{"compound": "an extra F atom in amorphous Ta50C25N25", "system": "mean over cells, without zero-point energy", "method": "DFT (r2SCAN)", "remark": "not checked against measurements; a site's energy may be too low, if the glass itself settled; a most stable site has a host atom moved to another place, and a lower one may have been missed; the glass itself settled at a site, which makes this unsure; a learned potential made the glass", "energy of solution per solute atom at the most favorable site with respect to gas-phase F₂ [eV]": -3.90}
{"compound": "additional N atom in a-Ti₃₅Si₂₂N₄₃", "system": "in one cell, at the most stable site, with nearby atoms Si 1.73, Ti 2.03, Ti 2.06, Ti 2.28, Ti 2.31 Å away, without zero-point energy", "method": "DFT (r2SCAN)", "remark": "not checked against measurements; a learned potential made the glass", "energy of solution per solute atom at the most favorable site with respect to gas-phase N₂ [eV]": -2.53}
{"compound": "additional Cl atom in a-W₂N", "system": "in one cell, at the most stable site, with nearby atoms W 2.54, W 2.56, W 2.63, N 2.79, N 2.82, W 3.00, W 3.13, W 3.17 Å away, without zero-point energy", "method": "DFT (r2SCAN)", "remark": "not checked against measurements; the glass itself settled at a site, which makes this unsure; a cell of the glass isn't fully settled; a most stable site has a host atom moved to another place, and a lower one may have been missed; a learned potential made the glass", "energy of solution per solute atom at the most favorable site with respect to gas-phase Cl₂ [eV]": -0.48}
{"compound": "an extra H atom in amorphous Ta50Si20N30", "system": "in one cell, at the most stable site, with nearby atoms Ta 1.85, Ta 1.85, N 2.41 Å away, without zero-point energy", "method": "DFT (r2SCAN)", "remark": "not checked against measurements; a learned potential made the glass", "energy of solution per solute atom at the most favorable site with respect to gas-phase H₂ [eV]": -0.22}
{"compound": "an extra C atom in amorphous Ir45Ta55", "system": "in one cell, at the most stable site, with nearby atoms Ta 2.11, Ta 2.14, Ta 2.19, Ta 2.22, Ta 2.34, Ta 2.42 Å away, without zero-point energy", "method": "RPBE on rescaled r²SCAN geometries", "remark": "not checked against measurements; a learned potential made the glass", "E_s at the most stable site per atom (diamond reference) [eV]": -1.53}
{"compound": "additional Cl atom in a-Al₆₀Ti₄₀", "system": "in one cell, at the most stable site, with nearby atoms Ti 2.34, Ti 2.34, Ti 2.45, Ti 2.63, Al 2.66 Å away, without zero-point energy", "method": "RPBE on rescaled r²SCAN geometries", "remark": "not checked against measurements; a most stable site has a host atom moved to another place, and a lower one may have been missed; a learned potential made the glass", "energy of solution per solute atom at the most favorable site with respect to gas-phase Cl₂ [eV]": -0.16}
{"compound": "additional B atom in a-Ru₅₀Ta₅₀", "system": "in one cell, at the most stable site, with nearby atoms Ru 2.11, Ru 2.14, Ru 2.19, Ru 2.31, Ta 2.37, Ta 2.46, Ta 2.55, Ta 2.80 Å away, without zero-point energy", "method": "RPBE on rescaled r²SCAN geometries", "remark": "not checked against measurements; a learned potential made the glass", "solution energy at the most stable site per atom, relative to α-rhombohedral B [eV]": -1.30}
{"compound": "additional O atom in a-TiN", "system": "in one cell, at the most stable site, with nearby atoms Ti 1.94, Ti 1.94, Ti 2.01 Å away, without zero-point energy", "method": "PBEsol on rescaled r²SCAN geometries", "remark": "not checked against measurements; the glass itself settled at a site, which makes this unsure; a most stable site has a host atom moved to another place, and a lower one may have been missed; a learned potential made the glass", "lowest site solution energy per atom referenced to gaseous O₂ in its triplet state [eV]": -4.97}